{"compound": "CsEuS2", "space_group": "R-3m", "system": "(11-20) surface, 8.3 Å film", "method": "GGA-PBEsol", "IP [eV]": 4.0}
{"compound": "ordered In0.75Ga0.25Se", "space_group": "P-1, no. 2", "system": "Si_In defect (site 3 of 3), on 1 of 12 sublattice sites", "method": "rVV10", "a-axis length [Å]": 4.024, "length of lattice vector b [Å]": 7.036, "lattice constant c [Å]": 17.02, "mean distance between the dopant and its 4 nearest neighbours [Å]": 2.429, "relative variation of the volume per atom [%]": -1.060}
{"compound": "SrRu2Ge2", "space_group": "I4/mmm", "method": "HSE", "average volume per atom [Å³ per atom]": 19}
{"compound": "Y3MoC3", "space_group": "Cmcm, no. 63", "system": "neutral Mo_Y defect (site 1 of 2), 28 atoms per supercell", "method": "r²SCAN+rVV10", "DOS near E_F (about ±0.4 eV) [states/eV per atom]": 0.354}
{"compound": "YLuGe2O7", "space_group": "C2", "system": "H substituting for O (site 3 of 4), 1 in 21", "method": "r²SCAN", "calculated maximum gap around the Fermi energy [eV]": 2.682, "calculated HOMO-LUMO energy gap ΔE_HL [eV]": 0.568}
{"compound": "Zn2SiO4", "space_group": "I-42m, no. 121", "system": "(100) facet, 4.7 Å thick film", "method": "GGA-PBEsol", "surface energy σ [J m⁻²]": 0.9}
{"compound": "NaAlP2Se6", "system": "As_P defect in a sheet, with 25% arsenic", "method": "HSE", "IP [eV]": 6.7}
{"compound": "FeCo2Ga", "space_group": "Fm-3m, no. 225", "system": "Au_Fe defect, on 1 of 8 sublattice sites", "method": "TM", "remark": "doubtful: it includes the strain energy of another functional's geometry", "ΔE_sub [eV]": 1.7}
{"compound": "L12 TiPt3", "method": "r²SCAN+SOC", "DOS near E_F (about ±0.4 eV) [states/eV per atom]": 0.660}
{"compound": "AgAu3Hg4S4", "space_group": "P-1, no. 2", "method": "MACE-MPA-0 (machine-learned potential)", "average volume per atom [Å³ per atom]": 26}
{"compound": "Ca2MgCoS4", "space_group": "Pmm2, no. 25", "method": "GAM", "DOS near E_F (about ±0.4 eV) [states/eV per atom]": 0.506, "DOS spin polarization near E_F [%]": -75.99, "max. atomic spin moment m_s [Bohr magnetons]": 1.912}
{"compound": "Sc3RuPt2", "system": "(10-10) thin film, approximately 12 Å thick, {211} in cubic notation, with copper replacing the outermost platinum", "method": "MS1", "remark": "doubtful", "DOS near E_F (about ±0.2 eV) [states/eV per atom]": 0.526}
{"compound": "CrTiCN", "space_group": "P-1", "method": "HSE", "DOS near E_F (about ±0.4 eV) [states/eV per atom]": 0.084, "max. atomic spin moment m_s [Bohr magnetons]": 2.380}
{"compound": "Sc5In2GaN8", "space_group": "Cm, no. 8", "system": "neutral v_In defect (site 2 of 2), 32-atom supercell, elemental reference states", "method": "r²SCAN", "energy of formation [eV]": 5.7}
{"compound": "InGa5PAs5", "space_group": "P2, no. 3", "system": "Te_As defect (site 3 of 3), on 1 of 10 sublattice sites", "method": "HSE", "remark": "doubtful", "ΔE_sub [eV]": 1.2}
{"compound": "CsRbZn2P2", "space_group": "P-3m1, no. 164", "system": "(11-20) facet, 4.1 Å thick film", "method": "r²SCAN+D3(BJ)-ATM", "surface energy σ [J m⁻²]": 0.4}